| crystal | space group | case | functional | remark | result |
|---|---|---|---|---|---|
| (110) Pd4Ni5 surface | I4/mmm, No. 139 | slab thickness = 11.0 Å | HSE06 | doubtful: the run may have ended in a false, metastable or unconverged electronic or spin state | density of states within about 0.2 eV of the Fermi energy 0.296 states/eV per atom; spin polarization ratio near the Fermi energy -26.50 %; largest on-site spin moment 1.329 μ_B |
| La3NTe3 | C2/m, No. 12 | P_Te defect (next to 5 La and 1 Te), 16.7% P doping | HSE06 | - | cell length a 8.476 Å; b-axis lattice constant 13.10 Å; lattice constant c 7.862 Å; average nearest-neighbor distance at the 6-coordinate dopant site 3.077 Å; per-atom volume change ΔV/V_0 -3.813 % |
| Mg3Ga2O6 | R3m | neutral O vacancy (site 3 of 6), 33-atom cell | revPBE0 | - | calculated width of the largest electronic gap close to E_F 3.816 eV; calculated E_LUMO − E_HOMO 3.816 eV |
| Cs4RhO4 | I4/m | (100) surface, 12.9 Å film | HSE06 | not the ground state; doubtful: two programs disagree under PBEsol | net magnetization 0.3 μ_B/atom |
| (100) FePd2Ni5 surface | I4/mmm, No. 139 | slab thickness = 3.6 Å | PBEsol+SOC | - | net magnetization 0.9 μ_B/atom |
| Ta2V3Sn | P63/mmc, No. 194 | - | HSEsol | - | density of states within about 0.4 eV of the Fermi energy 0.839 states/eV per atom; stiffness matrix element C11 194.6 GPa; stiffness matrix element C12 149.9 GPa; stiffness matrix element C13 205.8 GPa; stiffness matrix element C33 318.4 GPa; stiffness matrix element C44 -39.17 GPa |
| triclinic CuWO4 | P-1 | (110) surface, 10.3 Å film | HSE06 | not the ground state | VBM depth below vacuum 8.0 eV |
| Pd3Ni | I4/mmm, No. 139 | Pt_Ni defect, on 1 of 8 sublattice sites | PBEsol | - | density of states within about 0.4 eV of the Fermi energy 1.529 states/eV per atom; spin polarization ratio near the Fermi energy -37.97 %; largest on-site spin moment 0.907 μ_B |
| Y3PdAl5 | P-62m, No. 189 | - | MACE-MPA-0 (machine-learned potential) | - | bulk modulus 83 GPa |
| CdZnSeTe | Cc | (010) surface, 12.9 Å film | HSE06 | - | surface formation energy 0.3 J m-2 |
| RuIrCu | - | film with its surfaces parallel to the (101) planes, about 10 Å thick, with silver in place of the outermost copper | HISS | - | calculated energy gap 0.0 eV |
| Na2LiCoH6 | - | film with its surfaces parallel to the (110) planes, film thickness ~7 Å | HSE06 | - | calculated lowest direct bandgap 3.967 eV |